Computed values

intermetallic LuZn2 [Imma]; r2SCAN meta-GGA; ρλ along the worst axis: 17.8 ×10⁻¹⁶ Ω m²
copper gold germanide Cu8Au2Ge [C2/m]; r2SCAN meta-GGA; ρλ along the worst axis: 15.1 ×10⁻¹⁶ Ω m²
intermetallic GdCoAl5 [P4/mmm]; r2SCAN meta-GGA; ρλ along the worst axis: 47.9 ×10⁻¹⁶ Ω m²
ytterbium magnesium silicide Yb2MgSi2 [P4/mbm]; r2SCAN meta-GGA; ρλ along the worst axis: 29.4 ×10⁻¹⁶ Ω m²
intermetallic MgCu2Au [Pmmn]; r2SCAN meta-GGA; ρλ along the worst axis: 11.5 ×10⁻¹⁶ Ω m²
Sr2Pd4CuAs3 [P-4m2]; r2SCAN meta-GGA; ρλ along the worst axis: 26.3 ×10⁻¹⁶ Ω m²
Y6Si2BiSe3 [C2/m]; r²SCAN+rVV10; ρλ along the worst axis: 48.8 ×10⁻¹⁶ Ω m²
intermetallic Y2Au2In [P4/mbm]; r2SCAN meta-GGA; ρλ along the worst axis: 27.0 ×10⁻¹⁶ Ω m²
intermetallic Y2Au3Al [Fmmm]; r2SCAN meta-GGA; ρλ along the worst axis: 15.9 ×10⁻¹⁶ Ω m²
Sc2ZrRh5Si2 [P4/mbm]; r2SCAN meta-GGA; ρλ along the worst axis: 88.5 ×10⁻¹⁶ Ω m²
Pt7Ge2B2 [Cmmm]; r2SCAN meta-GGA; ρλ along the worst axis: 22.3 ×10⁻¹⁶ Ω m²
LaMg5 [Cmmm]; r2SCAN meta-GGA; ρλ along the worst axis: 22.7 ×10⁻¹⁶ Ω m²
AgAuSn3 [C2/c]; r2SCAN meta-GGA; ρλ along the worst axis: 25.2 ×10⁻¹⁶ Ω m²
ErAu3Al7 [R-3c]; r2SCAN meta-GGA; ρλ along the worst axis: 64.7 ×10⁻¹⁶ Ω m²
La2C2Cl [C2/c]; r2SCAN meta-GGA; ρλ along the worst axis: 925 ×10⁻¹⁶ Ω m²
intermetallic PrAgAl2 [R-3m]; r2SCAN meta-GGA; ρλ along the worst axis: 31.2 ×10⁻¹⁶ Ω m²
intermetallic Y7Ir3 [P63mc]; r2SCAN meta-GGA; ρλ along the worst axis: 81.9 ×10⁻¹⁶ Ω m²
intermetallic SrIr2InSn [P4/nmm]; r2SCAN meta-GGA; ρλ along the worst axis: 25.4 ×10⁻¹⁶ Ω m²
trivanadium tetrasulfide [P63/m]; r2SCAN meta-GGA; ρλ along the worst axis: 899 ×10⁻¹⁶ Ω m²
intermetallic Ca3Ag4Al2 [C2/m]; r2SCAN meta-GGA; ρλ along the worst axis: 29.0 ×10⁻¹⁶ Ω m²
intermetallic LiCaPb [P-6m2]; r2SCAN meta-GGA; ρλ along the worst axis: 38.6 ×10⁻¹⁶ Ω m²
lithium lanthanum nickel silicide LiLa2Ni4Si3 [P-4m2]; r2SCAN meta-GGA; ρλ along the worst axis: 24.2 ×10⁻¹⁶ Ω m²
intermetallic Ni2RuRh [I-4m2]; r2SCAN meta-GGA; ρλ along the worst axis: 14.3 ×10⁻¹⁶ Ω m²
intermetallic Pd2Ag4Au3 [C2/m]; r2SCAN meta-GGA; ρλ along the worst axis: 13.6 ×10⁻¹⁶ Ω m²